Simulation summary

formula; system; method; work function with the adsorbate [eV]
Ru(0001) with a quarter monolayer of atomic oxygen adsorbed at hcp hollows in a (2×2) arrangement; intact adsorbed SiMe2(NMe2)2, coverage = 0.99/nm2; r2SCAN on r2SCAN+rVV10 geometries; 3.87